A neutral Ga vacancy in corundum-type Ga2O3 (Ga-rich limit, 40-atom supercell) was studied in PBE, where its formation energy equals 8.6 eV.
Zn substituting for Tl in Tl2SiF6 (Fm-3m) (1 in 8) was studied in PBE, where its net spin moment of the cell equals 1 μB and its largest spin moment on one atom equals 0.929 μB.
Within PBE, the (10-10) surface of TaN (P-62m) (6.0 Å film) is found to have a mean distance to the nearest neighbour of 1.984 Å, a distance between the film's outermost nuclei of 4.563 Å and a shortest distance between two atoms of 1.924 Å.
A two-dimensional crystal of ZrTe2 (P-3m1, #164) (3-layer-thick film) was studied in LDA, where its work function equals 5.1 eV.
Within HSE06@PBE, As at the S position in ordered Mg0.5Cd0.5S0.5Se0.5 (R3m, #160) (1 out of 7) is found to have a calculated widest gap near the Fermi level of 1.194 eV, a calculated gap between filled and empty levels of 0.808 eV, a net spin moment of the cell of 1 μB and a largest spin moment on one atom of 0.229 μB.
a GeSi5(010) slab (Imm2, #44) (11.6 Å thick hydrogen-passivated film) was studied in HSE06@PBE, where its calculated band gap equals 1.6 eV.
P substituting for O (6-fold site) in BaSrTi2O6 (I4mm) (1 in 24) was studied in SevenNet-l3i5 (machine-learned potential), where its substitution energy equals 6.5 eV.
The (11-20) surface of MnZnS2 (P3m1) (5.8 Å film) was studied in r²SCAN (remark: not the ground state), where its electron affinity equals 3.9 eV.
Within HSE06, Tl at the Hg position (next to 4 Se) in Hg2Zn4Se5Te (P3m1, #156) (doped with 16.7% thallium) is found to have a calculated gap between filled and empty levels of 0.134 eV, a net spin moment of the cell of 1 μB and a largest spin moment on one atom of 0.178 μB.
Within MACE-MPA-0 (machine-learned potential), a ThCr2Si2-type LaPd2As2(100) slab (4.3 Å thick film) is found to have a surface energy of 0.9 J/m².
Within LDA, Br at the Se position (site 2 of 4) in ordered NbW0.5Mo0.5Se4 (Pmm2, #25) (1 out of 16) is found to have a density of states within about 0.4 eV of the Fermi level of 0.318 states/eV per atom.
Within PBE, a Si3Ge2Sn(11-20) slab (P3m1, #156) (8.1 Å thick hydrogen-passivated film) is found to have an electron affinity of 3.4 eV.
A two-dimensional crystal of BiSbSeTe2 was studied in HSE06, where its calculated band gap equals 1.1 eV.
Within PBE, ordered Ba0.5Sr0.5PtSb3 (C2, #5) is found to have a lattice constant a of 7.472 Å, a lattice constant b of 10.09 Å and a lattice constant c of 7.490 Å.
Within PBEsol, ordered Ge1.5Sn0.5SiN4 (Pm, #6) is found to have a density of 4.876 g/cm³, a mean distance to the nearest neighbour of 1.802 Å, a lattice constant a of 7.944 Å, a lattice constant b of 3.076 Å, a lattice constant c of 8.066 Å and a β of the conventional cell of 119.3 °.
a VGeO4(100) slab (Cmmm, #65) (9.5 Å thick film) was studied in PBEsol, where its mean distance to the nearest neighbour equals 1.841 Å, its distance between the film's outermost nuclei equals 8.845 Å and its shortest distance between two atoms equals 1.786 Å.